First-principles data

1. a-InGaZnO4 (cooling rate 3 K/ps), O atom (bonded to 1 In, 1 Ga and 1 Zn; 2.55 Å from the defect) at an O vacancy (charge +2; the missing O was bonded to 2 In, 1 Ga and 1 Zn; nearest metals Zn at 2.0 Å, In at 2.4 Å, Ga at 2.6 Å, In at 2.8 Å and Zn at 3.2 Å): r²SCAN (remark: not checked against measurements; a learned potential made the glass; without the cell's charged background, about 0.2 eV higher per unit of positive charge; with the core hole its sign may differ) initial-state O 1s binding-energy shift (relative to its element's mean in the defect-free film) 0.44 eV, initial-state O 1s binding-energy shift (relative to the same atom without the defect) 0.40 eV